Simulation summary

With r2SCAN with half a core hole, we obtain for an O atom (neighbours Ga at 1.91 Å (which has 5 O), In at 2.10 Å (6 O), In at 2.18 Å (6 O), In at 2.20 Å (6 O)) in amorphous In-Ga-Zn-O (In:Ga:Zn = 3:2:1) (sample 5, generated by quenching, no defect introduced, smeared by 1 eV, energy axis anchored to the peak position measured for ZnO) (remark: not checked against measurements; a learned potential made the glass) an O K-edge absorption intensity at the top of peak 1 of 3 (as a cross section) of 1.04 Mb, an oxygen K-edge photoabsorption cross section at peak 2 of 3 of 0.98 Mb and an absolute height of the 3rd of 3 oxygen K-edge absorption peaks of 0.92 Mb. With RPBE//rev-vdW-DF2, we obtain for Al(CH3)2 adsorbed on Al-terminated θ-CuAl2(001) precovered with 2.2 Me-amd per nm² (1.83 nm² cell, Me-amd: N,N'-dimethylacetamidinate) (remark: the same calculation in rev-vdW-DF2 missed its lab check on clean surfaces; the layer has a lower arrangement that the search missed; the clean surface's cell may differ in width) a weakening of adsorption relative to the clean surface (positive if weaker) of 0.25 eV. Calculations on the band of the Si-O stretch of O bonded to In and Si (one mode per cell) at the reacting site after the step O-SiMe3* + InMe3 → O-InMe2* + SiMe4 (earlier: SiMe3(NMe2) binds at O-H and loses NMe2 as HNMe2) on alpha-cristobalite SiO2 (101) surface carrying 4.9 × 10¹⁴ single silanols/cm² (supercell cross-section 1.6 nm²) with r2SCAN+rVV10 (remark: such values missed their lab check in r2SCAN+rVV10; the product may have lower forms) yield a harmonic vibrational frequency of 1015 1/cm and a harmonic wavenumber after deuteration (H → D) of 1015 1/cm. Calculations on interstitial Cr in V2N in P-31m with DFT (r2SCAN) yield a Bader charge on Cr of -0.74 e, a Cr magnetic moment of 0 μ_B, a relaxation volume of 13.7 Å3 and a minimum Cr-V distance of 1.95 Å.